Calculated properties

clean Si0.75Ge0.25(001)-2×1, band of the symmetric Si-H stretch of SiH3 bonded to Si (one mode per cell) at the reacting site after the step SiH4(g) → SiH3* + H* (at the two atoms of one dimer (bare Si and bare Si)), 2.4 nm² cell | PBEsol (remark: not checked against measurements; the product may have lower forms; rough, from few k-points) | infrared band strength per cell, summed over the two in-plane axes 99 km/mol
reaction MoBr₂(CO)₃(g) → MoBr₂(CO)₂(g) + CO(g) | PBE0-D3(BJ)//ωB97X-D3(BJ) (remark: not checked against measurements; a ground state's spin is unsure) | bond dissociation energy (BDE) at 0 K 1.11 eV
the gas-phase dissociative electron attachment e⁻ + SiHClI2 → SiClI2⁻ + H | ωB97M-V//ωB97X-D3(BJ) (remark: not checked against measurements) | reaction threshold energy from thermochemistry at 0 K 0.39 eV
a-In–Ga–Zn–O with cation ratio In:Ga:Zn = 2:1:3, Ga atom (bonded to 4 O; 2.01 Å from the defect) at an O vacancy (charge 0; the missing O was bonded to 1 In, 1 Ga and 2 Zn; nearest metals Zn at 1.7 Å, In at 1.7 Å, Ga at 2.0 Å, Zn at 2.4 Å and Zn at 3.5 Å) | HSE06 on r2SCAN geometries (remark: such values missed their lab check; a learned potential made the glass; it may ionize in a larger cell; includes a lasting rearrangement of the glass) | NQCC C_Q for Ga-71 19.0 MHz
a-Si₂N₂O, one He atom | r2SCAN on r2SCAN+rVV10 geometries (remark: not checked against measurements; a learned potential made the glass) | 5-cell median of the bottleneck energy on the easiest permeation path through the glass, relative to the permeant in vacuum 0.98 eV | activation energy for diffusion, from the most stable site to the top of the easiest path through the glass (median of 5 cells) 0.87 eV
antipolar Pbca ZrO₂ co-doped with 6.25% Gd on the cation sublattice and 3.12% F on the anion sublattice, stress-free, one quasi-random Zr30Gd2O62F2 cell | r2SCAN+rVV10 | effective coordination number (ECN) of Gd 7.0 | average bond length lav of Gd 2.284 Å | effective coordination number (ECN) of Zr 6.8 | average bond length lav of Zr 2.151 Å | effective coordination number (ECN) of O 3.4 | average bond length lav of O 2.153 Å
pseudomorphic Zn on Hf(0001) | RPBE (remark: the same calculation in r2SCAN+rVV10 missed its lab check on wetting; the slab's magnetism may be an artefact) | ΔE per atom for adding monolayer 1 from unstrained bulk metal (< 0 for wetting) -0.35 eV | differential formation energy per atom of monolayer 2 (reference: unstrained bulk metal) -0.02 eV | differential formation energy per atom of monolayer 3 (reference: unstrained bulk metal) -0.01 eV | surface energy change Δγ at 1 ML, with the film metal referenced to its bulk -0.62 J/m^2 | Eb per atom at 1 ML vs. free atoms (positive = bound) 1.09 eV | first-monolayer subsurface energy relative to the surface overlayer, per atom (negative if burial is favoured) 0.48 eV
tetragonal (P42/nmc) phase of Hf₀.₅Zr₀.₅O₂ doped with Y on 6.25% of cation sites, with 1.56% of the O sites vacant for charge compensation, clamped to the polar phase's (001) plane at -1% biaxial strain, in its own lowest orientation, one quasi-random Hf15Zr15Y2O63 cell | r2SCAN+rVV10 | average transverse effective charge Z*T of Y 3.98 e | average transverse effective charge Z*T of Hf 5.27 e | average transverse effective charge Z*T of Zr 5.38 e | average transverse effective charge Z*T of O -2.66 e
gas-phase dissociative electron attachment e⁻ + LaH(OMe)2 → LaH(OMe) + OCH3⁻ | ωB97M-V//ωB97X-D3(BJ) (remark: not checked against measurements) | reaction threshold energy from thermochemistry at 0 K 3.36 eV
an O vacancy holding one H in amorphous In-Ga oxide (In:Ga = 1:5), Fermi level at the conduction band minimum, against ½O2 and ½H2 | HSE06 (remark: a learned potential made the glass; not checked against measurements) | standard deviation of the defect formation energy across sites (q = +1) 0.37 eV
HfZrO4 (space group P-1), interstitial As, an ordered alloy | DD-RSH-CAM | nearest-neighbour distance dNN of As (neighbour: O), charge +5 1.73 Å | nearest-neighbour distance dNN of As (neighbour: O), charge +3 1.71 Å | nearest-neighbour distance dNN of As (neighbour: O), charge +1 2.02 Å | nearest-neighbour distance dNN of As (neighbour: O), charge -1 1.88 Å | nearest-neighbour distance dNN of As (neighbour: Zr), charge -3 2.51 Å
gas-phase dissociation RuMeCl2 → RuMeCl + Cl | B2GP-PLYP-D3(BJ)//ωB97X-D3(BJ) (remark: not checked against measurements; a ground state's spin is unsure) | bond dissociation energy (BDE) at 0 K 3.64 eV
bare (110)-oriented molybdenum surface, Al atom (in C4H10AlO; bonded to O and C, and to 2 Mo of the surface) of reacted AlMe2(OiPr) (split into C4H10AlO (on Mo) and CH3 (on Mo)), coverage 0.89 per nm² | RPBE ΔSCF on r2SCAN+rVV10 geometries (remark: its lab check passed, but had no case like this; its calibration, in a metal, may not carry over; other products may be lower) | aluminum 2p3/2 electron binding energy below the Fermi level after calibration against a single experimental peak 72.59 eV
amorphous In-Ga-Zn oxide (In:Ga:Zn = 3:1:2), H atom (neighbours In at 1.76 Å (which has 3 O), In at 2.29 Å (5 O); nearest O at 2.50 and 3.04 Å) at an O vacancy holding two H (charge +2; as one H on metal and a hydroxyl; the missing O was bonded to 2 In and 1 Ga; nearest metals In at 2.1 Å, In at 2.4 Å, Ga at 2.4 Å, Ga at 3.2 Å and Zn at 3.5 Å) | HSE06 on r2SCAN geometries (remark: such values missed their lab check, which had only other elements; a learned potential made the glass) | ²H NMR quadrupolar coupling parameter C_Q 0.062 MHz | electric-field-gradient (EFG) asymmetry η 0.11
nickel disilicide (space group Fm3̄m, cubic), interstitial Cu atom | r2SCAN (remark: the real crystal may never be dilute in its defects) | ΔV_rel, 192-site supercell 11.2 Å^3 | minimum interatomic distance between the defect atom and Si 2.44 Å | Q_Bader(Cu), defect atom 0.13 e
half-Heusler MgPtSb (space group F4̄3m, cubic), averaged over orientations, single crystal with fully diffuse surfaces | RPBE + a Boltzmann size-effect model (remark: not checked against measurements; its bulk resistivity comes from a calculation that missed its lab check) | thin-film resistivity at 295 K and 5 nm thickness 27.2 uOhm cm | thin-film resistivity at 295 K and 10 nm thickness 21.2 uOhm cm | thin-film resistivity at 295 K and 20 nm thickness 18.0 uOhm cm | thin-film resistivity at 295 K and 50 nm thickness 16.2 uOhm cm
gaseous SnH3(CF3), name: trihydrido(trifluoromethyl)tin | ωB97M-V//ωB97X-D3(BJ) | r.m.s. radius of the orbital that loses an electron on vertical ionisation 1.8 Å
a-In–Ga–Zn–O with cation ratio In:Ga:Zn = 10:1:1, O atom (bonded to 4 In; 3.72 Å from the defect) at an O vacancy holding one H (charge +1; as H on metal; the missing O was bonded to 4 In; nearest metals In at 2.2 Å, In at 2.2 Å, In at 2.5 Å, In at 3.1 Å and Zn at 3.4 Å) | HSE06 on r2SCAN geometries (remark: such values missed their lab check; a learned potential made the glass) | ¹⁷O QCC (C_Q) -1.33 MHz
NiAs-type niobium monosulfide (space group P6₃/mmc, hexagonal), r2SCAN structure | LAK + Boltzmann transport with a constant mean free path (remark: the same calculation in r2SCAN missed its lab check; the lattice has imaginary phonons at 295 K in one or more functionals) | Hall carrier density at 295 K from the absolute value of the average Hall coefficient 4.63 ×10²² cm⁻³ | Hall mobility per nm of mean free path at 295 K 1.73 cm² V⁻¹ s⁻¹
ligand-transfer intermediate in the gas-phase reaction RuCl₂(CO)₃ + BH₃ → RuHCl(CO)₃ + BH₂Cl, singlet, with both the old and the new bonds | PBE0-D3(BJ)//ωB97X-D3(BJ) (remark: not checked against measurements) | enthalpy relative to the separated reactants at 298 K -178.0 kJ/mol
bare W(110), reaction [C4H7O]* + Hf(NEtMe)4 → NEtMe* + [C4H7O]Hf(NEtMe)3* (Hf(NEtMe)4 = tetrakis(ethylmethylamido)hafnium) at a full inhibitor layer of butanal (bound by butanal → C4H7O* + ½ H2; 4.0 per nm²), 1.48 nm² cell, gas at 10 Pa | transition-state theory on rev-vdW-DF2//r2SCAN+rVV10 (remark: not checked against measurements; from a constrained structure, not a true saddle; the top may be a constrained point on the way into the layer; with estimated vibrations) | log10 of the first-order rate constant for reaction of the adsorbed species, in s⁻¹, at 250 °C -28.9
gas-phase silylation IrCp(CO)2 + SiH4 → Ir(SiH3)(CO)2 + CpH | ωB97X-D3(BJ) | Ir–Si internuclear separation for the new bond in the first-listed product 2.30 Å | Mayer bond order (MBO) of the newly formed Ir–Si bond in the first product 1.12 | charge on Ir in the first product from Hirshfeld population analysis -0.03 e | distance between the newly bonded H and C atoms in the second product 1.11 Å | Mayer bond order of the second product's new hydrogen–carbon bond 0.92
ScAl7N8 (space group Cm), Ta on Al's site, an ordered alloy, on the 2a site with 4 N neighbours at a mean 1.91 Å, with the pure elements as reservoirs | HSE06 (remark: a hybrid suits this metal reservoir poorly; not checked against measurements) | E_f(q = -2, EF = E_VBM) 13.66 eV
silicon carbide (space group P6₃mc, hexagonal), B on C's site at the quadruple Shockley stacking fault (4,4) on (0001), 4H polytype, Zhdanov numbers counted towards the Si face, charge -1, relative to its cubic site in the bulk on the polar fault's lower-energy side | r2SCAN (VASP) (remark: not checked against measurements; uncertain by about 0.01 eV from the potential step across the fault) | site energy at 0.9 Å from the fault center toward the cation face (hexagonal stacking) 0.203 eV | E_site (cubic stacking, 1.6 Å from the fault midplane toward the anion face) 0.132 eV | site energy at 3.5 Å from the fault center toward the cation face (cubic stacking) 0.159 eV | E_site (cubic stacking, 4.1 Å from the fault midplane toward the anion face) 0.228 eV | site energy at 14.2 Å from the fault center toward the anion face (hexagonal stacking) 0.329 eV